Q: What does r2SCAN on HSE06 geometries give for Al on Si's site next to Ti on Si's site in beta-Si3N4 [P63/m] (charge 0, spin 1/2, about C1 symmetry, nucleus: Si with 4 N at 1.72 to 1.77 Å, 1.77 Å from the atom with the most spin, the lower in isotropic coupling's size of 2 such) (remark: the isotropic part lacks core polarization)?
A: The isotropic ²⁹Si hyperfine coupling a is 22.7 MHz and the axial ²⁹Si hyperfine coupling b (A∥ = a + 2b) is 0.22 MHz.

Task: estimate the r2SCAN+rVV10 with HSE06 band edges result for an I_P center in ordered InAs0.25P0.75 [P-43m] (alloy with ordered site occupancies) (remark: a further charge may be stable).
Answer: highest stable charge 2 e and lowest stable charge 0.00 e

Task: estimate the DFT (LDA) result for La,F-codoped polar orthorhombic HfO2 (Pca2₁) with La on 12.5% of cation sites and F on 6.25% of anion sites (no applied stress, random alloy modelled by one Hf28La4O60F4 SQS, single-domain, axis convention: 1 the longest axis, 3 parallel to P on the fluorite-referenced branch) (remark: not checked against measurements).
Answer: elastic constant C44 84 GPa, elastic constant C55 87 GPa and elastic constant C66 109 GPa

Task: estimate the HSE06 (partly with r2SCAN force constants) + T-matrix result for an Al_i center in diamond cubic Si [Fd-3m] (net charge +1 e) (remark: not checked against measurements; from a small supercell, whose images affect the defect strongly).
Answer: lowest resonant phonon-scattering frequency (sharp or broad, from the scattering phase shifts) 7.1 THz

Task: estimate the RPBE//rev-vdW-DF2 result for SiH3CH3* → SiH2CH3* + H* on Si-terminated CoSi2(111) with 3.4 EtCp nm⁻² preadsorbed (surface cell area 1.49 nm²) (remark: the layer has a lower arrangement that the search missed; the barrier may be too high, as the path starts above the reactants' lowest state; the reactant is unbound in this method, so this means little).
Answer: activation barrier from the adsorbed reactant 2.06 eV

Q: What does r2SCAN on r2SCAN+rVV10 geometries give for MoSe2 (2H polytype, P63/mmc) containing 6.7×10²⁰ I atoms per cm³ on 2.08% of its Se lattice sites (layered crystal in bulk form, neutral dopant superlattice, r2SCAN+rVV10 cell parameters of the undoped host, SOC excluded) (remark: not checked against measurements)?
A: The magnetic moment per dopant is 0.13 μB, the magnetic moment on I is 0.00 μB and the magnetic moment on I's neighbors is 0.10 μB.

Task: estimate the r2SCAN ΔSCF on r2SCAN+rVV10 geometries result for a Cl atom (in AlCl2; bonded to Al) of the adsorbed product of the step AlCl3 → AlCl2* + Cl* on bare (110)-oriented tantalum surface (surface coverage 0.81 nm⁻²) (remark: not checked against measurements; the product may have lower forms).
Answer: initial-state part of the Cl 2p3/2 shift (relative to Cl bonded to Al in gaseous AlCl3, after adding the adsorbate-free surface's work function) -0.58 eV

Q: What does HSE06 on r2SCAN geometries give for an O atom (bonded to 4 In; 3.68 Å from the defect) at an O vacancy holding two H (charge +2; as one H on metal and a hydroxyl; the missing O was bonded to 3 In; nearest metals In at 1.9 Å, In at 2.3 Å, In at 2.7 Å, Zn at 3.3 Å and Zn at 3.4 Å) in amorphous In-Zn-O with In:Zn = 1:1 (remark: such values missed their lab check; a learned potential made the glass; includes a lasting rearrangement of the glass; the sign means little, as η is near 1)?
A: The quadrupole coupling C_Q of ¹⁷O is -1.00 MHz.

Task: estimate the RPBE result for Ru at the Σ5 (001) twist GB in fcc Ir (A = 0.74 nm² per solute) (remark: only its sign in r2SCAN was checked against measurements).
Answer: Rice-Wang change in the work of separation per solute atom (negative if embrittling) (solute at its most stable site on either fracture surface) -0.03 eV

Task: estimate the DFT-r2SCAN result for HfO2 [Pca21] (polar orthorhombic, axes b < c < a, uniaxial tension along [001], other stresses relaxed).
Answer: true tensile stress (at 1% tensile strain) 3.64 GPa, true tensile stress (at 2.5% tensile strain) 9.03 GPa, true tensile stress (at 5% tensile strain) 17.6 GPa, true tensile stress (at 7.5% tensile strain) 24.5 GPa, true tensile stress (at 8.8% tensile strain) 26.5 GPa and true tensile stress (at 9.1% tensile strain) 26.6 GPa

Task: estimate the PBEsol on r2SCAN+rVV10 geometries result for (Ba, Hf) co-substituted perovskite SrTiO3 (4 Ba on Sr sites and 4 Hf on Ti sites per 8 formula units) (stress-free SQS, single configuration, sp. gr. Cc, pseudocubic c ≥ b ≥ a) (remark: not checked against measurements).
Answer: mean Born effective charge of O along a -2.91 e, mean Born effective charge of O along b -2.89 e and mean Born effective charge of O along c -2.89 e

Task: estimate the r2SCAN ΔSCF on HSE06 geometries result for an O atom (bonded to 4 Hf at 2.11 to 2.33 Å; 1.9 Å into the amorphous HfO2 from the SiO2/HfO2 interface nearest the channel's upper face) in a stack of HfO2/SiO2 on strained Si0.5Ge0.5(001) with the in-plane lattice constant of Si (remark: atoms' shifts narrowly missed their lab check; one small model of the interface; the alloy is an ordered stand-in; a final state kept from drawing electrons into an empty level; includes this model's interface dipole).
Answer: core-level O 1s binding-energy shift (relative to the mean line inside the amorphous SiO2 on the channel's upper face) -1.27 eV

Q: What does transition-state theory with Eckart tunneling on r2SCAN-D4//ωB97X-D3(BJ) give for the gas-phase protolysis Mo((CH3)3CN)2Cl2 + HI → Mo((CH3)3CN)2ClI + HCl (remark: the same calculation in ωB97M-V missed its lab check on rates)?
A: The log10 of the rate constant in cm³ molecule⁻¹ s⁻¹ (100 °C, high-pressure limit) is -17.0, the log10 of the rate constant in cm³ molecule⁻¹ s⁻¹ (200 °C, high-pressure limit) is -16.2, the log10 of the rate constant in cm³ molecule⁻¹ s⁻¹ (300 °C, high-pressure limit) is -15.7 and the log10 of the rate constant in cm³ molecule⁻¹ s⁻¹ (400 °C, high-pressure limit) is -15.3.

Q: What does harmonic transition-state theory on optB88-vdW//rev-vdW-DF2 give for the reaction MoF6* + SiI3* → MoF5* + SiFI3* on Si-terminated hexagonal MoSi2(10-11) (remark: the same calculation in rev-vdW-DF2 missed its lab check on barriers; the surface itself rearranges; a much lower path may exist; only an estimate, as no saddle converged; further bonds break past the saddle)?
A: The log10 of the backward rate constant in s⁻¹ (300 °C, per site at unit coverages) is -2.2.

Task: estimate the PBE0-D3(BJ) on r2SCAN+rVV10 geometries result for one CO molecule in a-GeSe2 (diffusion bottleneck in a single cell, its center 2.44 Å from the closest atom of the guest-free glass, closest contact d(C–Se) = 2.56 Å) (remark: not checked against measurements; a learned potential made the glass; a lower path may be missing).
Answer: barrier to permeation (highest point of the easiest path through the glass, relative to the free gas) 0.79 eV

Q: What does RPBE//rev-vdW-DF2 give for the reaction Mo(CH2CHCH2)Cp(CO)2* → Mo(CH2CHCH2)Cp(CO)* + CO* on Mo(321) precovered with 1.8 (Cp) per nm² (1.67 nm² cell)?
A: The energy of the transition state relative to the gas-phase reactant is -0.82 eV.